First-principles data

TiNbC2 [P4/mmm, tetragonal], 1/1 SL; r2SCAN meta-GGA; volume per atom 10.7 Å³ per atom
Hf2TiB6 [R-3m]; PET-OMAD-S (machine-learned potential); volume per atom 9.3 Å³ per atom